1. KTaTe2 in P2_1/m, no. 11: r2SCAN+rVV10 plasmonic quality −ε1/ε2 at 633 nm 0.00, reflectance at 633 nm 31 %, transmittance of daylight through a film 10 nm thick 53 %, contrast of the reflectance between polarisations at 633 nm 3 points
2. KTiO2 in R-3m, no. 166: r2SCAN+rVV10 plasmonic quality −ε1/ε2 at 633 nm 0.00, reflectance at 633 nm 5 %, contrast of the reflectance between polarisations at 633 nm 10 points
3. CaCu2Si2 in I4/mmm, no. 139: DFT (r2SCAN) plasmonic quality −ε1/ε2 at 633 nm 0.22, reflectance at 633 nm 44 %, share of daylight that a film 10 nm thick passes 47 %
4. Sr2Sb in I4/mmm, no. 139: DFT (r2SCAN) plasmonic quality −ε1/ε2 at 633 nm 0.00, reflectance at 633 nm 26 %, transmittance of daylight through a film 10 nm thick 56 %
5. YNi2Si2 in I4/mmm, no. 139: DFT (r2SCAN) plasmonic quality −ε1/ε2 at 633 nm 0.67, reflectance at 633 nm 64 %, ratio of the second-greatest to the greatest of the three principal plasma energies 1
6. ScHBr in R-3m, no. 166: r2SCAN+rVV10 plasmonic quality −ε1/ε2 at 633 nm 0.00, reflectance at 633 nm 33 %
7. BiThTe in Immm, no. 71: r2SCAN+rVV10 plasmonic quality −ε1/ε2 at 633 nm 0.00, reflectance at 633 nm 36 %
8. Ta2MoS6 in P3m1: DFT (r2SCAN) plasmonic quality −ε1/ε2 at 633 nm 0.00, reflectance at 633 nm 32 %, transmittance of daylight through a film 10 nm thick 53 %
9. FeCoAlSi in F-43m, no. 216: DFT (r2SCAN) plasmonic quality −ε1/ε2 at 633 nm 0.00, reflectance at 633 nm 49 %, ratio of the second-greatest to the greatest of the three principal plasma energies 0.79
10. rock salt SnS in Fm-3m, no. 225: DFT (r2SCAN) plasmonic quality −ε1/ε2 at 633 nm 0.00, reflectance at 633 nm 52 %, transmittance of daylight through a film 10 nm thick 14 %, contrast of the reflectance between polarisations at 633 nm 0 points, mean ε2 of the transitions between bands from 800 to 2500 nm 14.9, mean absorption of a small sphere in water from 700 to 1350 nm 2.4 μm² per μm³
11. Mg3NiPt2Sn3 in P3m1: DFT (r2SCAN) plasmonic quality −ε1/ε2 at 633 nm 0.52, reflectance at 633 nm 60 %, transmittance of daylight through a film 10 nm thick 38 %, contrast of the reflectance between polarisations at 633 nm 3 points, mean ε2 of the transitions between bands from 800 to 2500 nm 33.4, mean absorption of a small sphere in water from 700 to 1350 nm 5.6 μm² per μm³
12. YZrN2 in R-3m, no. 166: DFT (r2SCAN) plasmonic quality −ε1/ε2 at 633 nm 3.74, reflectance at 633 nm 81 %, share of daylight that a film 10 nm thick passes 90 %
13. Sc2OCl2 in P-3m1, no. 164: r2SCAN+rVV10 plasmonic quality −ε1/ε2 at 633 nm 0.00, reflectance at 633 nm 56 %
14. Lu4RhI5 in C2/m, no. 12: r2SCAN+rVV10 plasmonic quality −ε1/ε2 at 633 nm 0.00, reflectance at 633 nm 24 %, transmittance of daylight through a film 10 nm thick 64 %, contrast of the reflectance between polarisations at 633 nm 10 points, mean ε2 of the transitions between bands from 800 to 2500 nm 2.9, mean absorption of a small sphere in water from 700 to 1350 nm 4.8 μm² per μm³
15. CaAs3 in C2/m, no. 12: DFT (r2SCAN) plasmonic quality −ε1/ε2 at 633 nm 0.00, reflectance at 633 nm 39 %, transmittance of daylight through a film 10 nm thick 32 %, contrast of the reflectance between polarisations at 633 nm 8 points, mean ε2 of the transitions between bands from 800 to 2500 nm 4.5, mean absorption of a small sphere in water from 700 to 1350 nm 2.1 μm² per μm³
16. LuHBr in R-3m, no. 166: r2SCAN+rVV10 plasmonic quality −ε1/ε2 at 633 nm 0.00, reflectance at 633 nm 25 %, share of daylight that a film 10 nm thick passes 57 %
17. Ca2As in I4/mmm, no. 139: r2SCAN+rVV10 plasmonic quality −ε1/ε2 at 633 nm 0.00, reflectance at 633 nm 28 %, transmittance of daylight through a film 10 nm thick 62 %, contrast of the reflectance between polarisations at 633 nm 7 points
18. Sc2Hf3Ti7N12 in P-3m1, no. 164: DFT (r2SCAN) plasmonic quality −ε1/ε2 at 633 nm 2.69, reflectance at 633 nm 81 %, contrast of the reflectance between polarisations at 633 nm 4 points
19. Zr2Se in P6_3/mmc, no. 194: r2SCAN+D4 plasmonic quality −ε1/ε2 at 633 nm 0.00, reflectance at 633 nm 49 %, share of sunlight that a flat surface absorbs 52 %
20. YGaI in P-3m1, no. 164: DFT (r2SCAN) plasmonic quality −ε1/ε2 at 633 nm 0.00, reflectance at 633 nm 46 %, transmittance of daylight through a film 10 nm thick 37 %
21. YHCl in R-3m, no. 166: DFT (r2SCAN) plasmonic quality −ε1/ε2 at 633 nm 0.00, reflectance at 633 nm 31 %, transmittance of daylight through a film 10 nm thick 50 %
22. C15 ZrV2: DFT (r2SCAN) plasmonic quality −ε1/ε2 at 633 nm 0.02, reflectance at 633 nm 62 %, transmittance of daylight through a film 10 nm thick 15 %, ratio of the second-greatest to the greatest of the three principal plasma energies 0.96, mean ε2 of the transitions between bands from 800 to 2500 nm 43.2, mean absorption of a small sphere in water from 700 to 1350 nm 4.5 μm² per μm³
23. K2BaHgBi2 in Pmc2_1, no. 26: r2SCAN+rVV10 plasmonic quality −ε1/ε2 at 633 nm 0.00, reflectance at 633 nm 42 %, transmittance of daylight through a film 10 nm thick 38 %, contrast of the reflectance between polarisations at 633 nm 15 points
24. ScHCl in R-3m: r2SCAN+rVV10 plasmonic quality −ε1/ε2 at 633 nm 0.00, reflectance at 633 nm 34 %
25. HfHCl in R-3m, no. 166: r2SCAN+rVV10 plasmonic quality −ε1/ε2 at 633 nm 0.00, reflectance at 633 nm 43 %, transmittance of daylight through a film 10 nm thick 47 %, contrast of the reflectance between polarisations at 633 nm 30 points
26. IrTaTe4 in P2_1/m, no. 11: r2SCAN+rVV10 plasmonic quality −ε1/ε2 at 633 nm 0.00, reflectance at 633 nm 39 %, transmittance of daylight through a film 10 nm thick 31 %, contrast of the reflectance between polarisations at 633 nm 8 points
27. CaPd2Ge2 in I4/mmm, no. 139: DFT (r2SCAN) plasmonic quality −ε1/ε2 at 633 nm 0.53, reflectance at 633 nm 57 %, transmittance of daylight through a film 10 nm thick 47 %, contrast of the reflectance between polarisations at 633 nm 25 points, ratio of the second-greatest to the greatest of the three principal plasma energies 0.91, mean ε2 of the transitions between bands from 800 to 2500 nm 24.2
28. ScHfTe4I in Pmm2: r2SCAN+rVV10 plasmonic quality −ε1/ε2 at 633 nm 0.00, reflectance at 633 nm 32 %